Simulation summary

* monoclinic Zr2WMoS8 (zirconium tungsten molybdenum sulfide) in No. 6, +1% biaxial strain in the (001) plane: PBE+D3(BJ) density of electronic states g(E) within roughly 0.4 eV on either side of the Fermi level 0.559 states/eV per atom, E_strained − E_unstrained 2.333 meV per atom, mean in-plane stress (negative in compression) 2.084 GPa
* monoclinic LuScAl4O8 (lutetium scandium aluminum oxide) in No. 12: PBEsol density of electronic states g(E) within roughly 0.4 eV on either side of the Fermi level 0.259 states/eV per atom
* orthorhombic NiSi (nickel monosilicide) in No. 62, on the lattice of PtSi: LDA density of electronic states g(E) within roughly 0.4 eV on either side of the Fermi level 0.384 states/eV per atom
* orthorhombic Ta2Si2CGe3 in No. 35, at 8 GPa: r2SCAN density of electronic states g(E) within roughly 0.4 eV on either side of the Fermi level 0.370 states/eV per atom